According to r2SCAN on HSE06 geometries, Rh on Al's site in alpha-Al2O3 in R-3c (charge -3, spin 1/2, about C1 symmetry, nucleus: Rh with 3 O at 2.05 to 2.12 Å and 1 Al at 2.29 Å, part of the defect and with the most spin) (remark: this charge is never the stable one) has a Voronoi atomic spin population ρ of 0.843 electrons.
According to PBEsol on HSE06 geometries, a defect pair of strontium at the hafnium position and carbon at the oxygen position (SrHf–CO) in monoclinic hafnium oxide in P2₁/c, #14 (charge -1, spin 1/2, on the O site with 3 Hf at a mean 2.08 Å, about C1 symmetry, nucleus: Hf with 6 O at 2.02 to 2.29 Å and 1 C at 2.25 Å, 2.25 Å from the atom with the most spin) has a Voronoi atomic spin population ρ of 0.017 electrons.
According to DD-PBE0 on HSE06 geometries, Tc on Si's site in zinc-blende SiGe in F-43m (an ordered alloy, charge 0, spin 1/2, about D2d symmetry, nucleus: Tc with 4 Ge at 2.42 to 2.43 Å, part of the defect and with the most spin) has a Voronoi atomic spin population ρ of 0.948 electrons.
According to HSE06 hybrid DFT, a defect pair of hydrogen in an interstitial position and nitrogen at the phosphorus position (Hᵢ–N_P) in GaP (gallium phosphide) (charge 0, spin 1/2, about C3v symmetry, nucleus: P with 4 Ga at 2.35 to 2.36 Å, 5.81 Å from the atom with the most spin, mean of 3 alike) has a Voronoi atomic spin population ρ of 0.018 electrons, a site-projected net spin of s character (PAW sphere) of 0.003 electrons and a p-projected spin magnetization within the atom's PAW sphere of 0.008 electrons.
According to PBEsol on HSE06 geometries, C on O's site next to Nb on Zr's site in monoclinic ZrO2 in P21/c (charge 0, spin 1/2, on the O site with 4 Zr at a mean 2.21 Å, about C1 symmetry, nucleus: Zr with 6 O at 2.04 to 2.29 Å and 1 C at 2.38 Å, 2.38 Å from the atom with the most spin) (remark: this charge is never the stable one) has a Voronoi atomic spin population ρ of 0.067 electrons.
At the DD-PBE0 on HSE06 geometries level, a defect pair of vanadium in an interstitial position and substitutional gold in Si (silicon) (charge +2, spin 1, about C2v symmetry, nucleus: Si with 3 Si at 2.35 to 2.39 Å, 1 V at 2.45 Å and 1 Au at 2.48 Å, 2.45 Å from the atom with the most spin, mean of 2 alike) shows a Voronoi atomic spin population ρ of -0.061 electrons.
According to r2SCAN on HSE06 geometries, substitutional zirconium (ZrC) in diamond (carbon) (charge +1, spin 1/2, about Cs symmetry, nucleus: C with 4 C at 1.51 to 1.55 Å, 2.21 Å from the atom with the most spin, mean of 2 alike) has a Voronoi atomic spin population ρ of 0.033 electrons.
At the PBEsol on HSE06 geometries level, Pd on Si's site in β-Si3N4 in P63/m (charge -2, spin 1, about Cs symmetry, nucleus: Pd with 4 N at 2.03 to 2.06 Å, part of the defect and with the most spin) shows a Voronoi atomic spin population ρ of 1.089 electrons.